{"compound": "B6 Co1 Mo6 Ni1", "space_group": "C2/m", "method": "PBE", "near-Fermi-level density of states (DOS, window half-width ≈ 0.4 eV) [states/eV per atom]": 0.410}
{"compound": "Cu2Ga2Se3S", "space_group": "I4/mmm", "method": "PBEsol", "near-Fermi-level density of states (DOS, window half-width ≈ 0.4 eV) [states/eV per atom]": 0.385}
{"compound": "C2 Si1 W1", "space_group": "P6₃mc", "method": "MS2", "near-Fermi-level density of states (DOS, window half-width ≈ 0.4 eV) [states/eV per atom]": 0.433}
{"compound": "Hf2Al3", "space_group": "Fdd2", "method": "PBEsol", "near-Fermi-level density of states (DOS, window half-width ≈ 0.4 eV) [states/eV per atom]": 0.516}
{"compound": "Ti3Co3GeSi2", "space_group": "P-6", "system": "Ga substituting for Si (next to 3 Co and 6 Ti), 1 in 6", "method": "PBEsol", "near-Fermi-level density of states (DOS, window half-width ≈ 0.4 eV) [states/eV per atom]": 0.751}
{"compound": "As2 Ba2 Mn3 O2", "space_group": "I-4m2", "method": "PBE", "near-Fermi-level density of states (DOS, window half-width ≈ 0.4 eV) [states/eV per atom]": 0.314, "maximum local spin moment [μ_B]": 3.881}
{"compound": "Hf1 Se4 Ta1", "system": "nanosheet", "method": "PBEsol", "remark": "doubtful", "near-Fermi-level density of states (DOS, window half-width ≈ 0.4 eV) [states/eV per atom]": 0.396}
{"compound": "NbWS4", "space_group": "P-6m2", "method": "LDA", "near-Fermi-level density of states (DOS, window half-width ≈ 0.4 eV) [states/eV per atom]": 0.362}
{"compound": "Ta3CN2", "space_group": "R32", "system": "neutral C vacancy, 24-atom cell", "method": "r2SCAN", "near-Fermi-level density of states (DOS, window half-width ≈ 0.4 eV) [states/eV per atom]": 0.343}
{"compound": "B2 Ir3 La1", "space_group": "P6/mmm", "system": "neutral point defect V_{B}, 36-atom simulation cell", "method": "PBEsol", "near-Fermi-level density of states (DOS, window half-width ≈ 0.4 eV) [states/eV per atom]": 0.408}
{"compound": "Co3 Ge2 Si1 Ti3", "space_group": "P3", "system": "point defect Al_{Ge} (next to 6 Co and 3 Ti), substituted fraction x = 1/6", "method": "LDA", "near-Fermi-level density of states (DOS, window half-width ≈ 0.4 eV) [states/eV per atom]": 0.747}
{"compound": "manganese diboride (MnB₂)", "space_group": "P6/mmm", "system": "vanadium replacing manganese, substituted fraction x = 1/8", "method": "PBEsol", "near-Fermi-level density of states (DOS, window half-width ≈ 0.4 eV) [states/eV per atom]": 0.344, "electron spin polarization in an energy window around EF [%]": -21.58, "total magnetic moment per cell [μ_B]": 1.46, "maximum local spin moment [μ_B]": 2.098}
{"compound": "C15 ScAl₂", "space_group": "Fd-3m", "system": "point defect Hf_{Sc}, substituted fraction x = 1/8", "method": "r2SCAN+SOC", "near-Fermi-level density of states (DOS, window half-width ≈ 0.4 eV) [states/eV per atom]": 0.463}
{"compound": "A15 Nb₃Ir", "method": "PW91", "near-Fermi-level density of states (DOS, window half-width ≈ 0.4 eV) [states/eV per atom]": 0.766}
{"compound": "C1 Hf4 N2", "space_group": "I4/mmm", "system": "point defect S_{N}, substituted fraction x = 1/10", "method": "LDA", "near-Fermi-level density of states (DOS, window half-width ≈ 0.4 eV) [states/eV per atom]": 0.416}
{"compound": "Bi2 Cu1 Li1 O6", "space_group": "R32", "method": "SCAN", "near-Fermi-level density of states (DOS, window half-width ≈ 0.4 eV) [states/eV per atom]": 0.294}
{"compound": "N5 Ti3 Zr2", "space_group": "R-3m", "system": "point defect O_{N} (next to 6 Ti), doped with 20% oxygen", "method": "r2SCAN", "near-Fermi-level density of states (DOS, window half-width ≈ 0.4 eV) [states/eV per atom]": 0.445}
{"compound": "MgCu₂ Laves phase", "system": "neutral point defect V_{Cu}, 24-atom simulation cell", "method": "r2SCAN", "near-Fermi-level density of states (DOS, window half-width ≈ 0.4 eV) [states/eV per atom]": 0.361}
{"compound": "Co1 Si2 Ti1 Zr1", "space_group": "I-4m2", "system": "neutral point defect Si_{Ti}, 25-atom simulation cell", "method": "PBEsol", "near-Fermi-level density of states (DOS, window half-width ≈ 0.4 eV) [states/eV per atom]": 0.795, "electron spin polarization in an energy window around EF [%]": 12.80, "total magnetic moment per cell [μ_B]": 4.795, "maximum local spin moment [μ_B]": 0.729}
{"compound": "InGaTe2", "space_group": "R-3m", "system": "Zn substituting for In, 1 in 7", "method": "optB88-vdW", "near-Fermi-level density of states (DOS, window half-width ≈ 0.4 eV) [states/eV per atom]": 0.333}
{"compound": "Ag1 Pt2 Zn1", "space_group": "P4/mmm", "method": "PW91", "near-Fermi-level density of states (DOS, window half-width ≈ 0.4 eV) [states/eV per atom]": 0.457}
{"compound": "Au1 Sb1 Te2", "space_group": "R3m", "system": "point defect Pb_{Au}, substituted fraction x = 1/7", "method": "PBE+D3(BJ)", "near-Fermi-level density of states (DOS, window half-width ≈ 0.4 eV) [states/eV per atom]": 0.545}
{"compound": "Bi13 O20", "space_group": "I23", "system": "neutral point defect V_{Bi} (4-fold site), 33-atom simulation cell", "method": "PBE", "remark": "doubtful: the average over energy may be far from the value at the Fermi level itself, and can even change the other way", "near-Fermi-level density of states (DOS, window half-width ≈ 0.4 eV) [states/eV per atom]": 0.469}
{"compound": "C1 Hf2 N1", "space_group": "P4/mmm", "method": "PBEsol", "near-Fermi-level density of states (DOS, window half-width ≈ 0.4 eV) [states/eV per atom]": 0.207}